Crystal & System & Method & Remark & Result \\
\hline
V_Si near the interface of a pseudomorphic Si0.75Ge0.25 epilayer on Si(001) & 2.1 Å into the Si0.75Ge0.25 from interface 1, site bonded to 4 Si & HSE06 hybrid DFT & one site in one model; this method missed its lab check; includes rebonding & vertical trap level above EV of Si0.75Ge0.25, charge state -2 → -1 0.47 eV; E(q = -1, geometry of q = -2) − E(q = -1, relaxed geometry) 0.17 eV; mass-weighted atomic displacement on charge capture or emission, ΔQ (-1/-2) 7.2 amu^½ Å \\
interstitial H near the interface of SiO2 on Si0.75Ge0.25(001) strained to Si & 8.3 Å into the Si0.75Ge0.25 from interface 1, bonded to 1 Ge + 1 Si at charge +1, bonded to 1 Si at charge -1 & HSE06 hybrid DFT & one site in one model; a metastable level; this method missed its lab check & vertical trap level above EV of Si0.75Ge0.25, charge state 0 → +1 0.60 eV; E(q = +1, geometry of q = 0) − E(q = +1, relaxed geometry) 0.06 eV; mass-weighted atomic displacement on charge capture or emission, ΔQ (+1/0) 1.3 amu^½ Å \\